First-principles data

UO2F2 (space group R-3m, #166), ultrathin sheet, 3-layer
functional: SOGGA
ionization potential (IP): 8.61 eV

Sn4GeS5Se5, ultrathin sheet
functional: DFT-PBEsol
remark: doubtful
ionization potential (IP): 6.22 eV

ordered Cd0.2Zn0.8S(100) (space group Imm2, #44), 3.8 Å thick film
functional: HSEsol
ionization potential (IP): 6.82 eV

Ga2AlBAs4(11-20) (space group R3m, #160), 5.8 Å thick film
functional: DFT (LDA)
ionization potential (IP): 4.77 eV

CaMgP2Se6 (space group R3), sheet, 2 layers
functional: rVV10
ionization potential (IP): 6.26 eV

CuGeNO(010) (space group Pmc21, #26), 13.5 Å thick film
functional: DFT (r2SCAN)
ionization potential (IP): 5.63 eV

MgCN2(010) (space group Pnma, #62), 6.5 Å thick film
functional: hybrid DFT (HSE06)
ionization potential (IP): 6.56 eV

Rb2CaZn2S4(010) (space group C2/m, #12), 7.9 Å thick film
functional: DFT (r2SCAN)
ionization potential (IP): 4.36 eV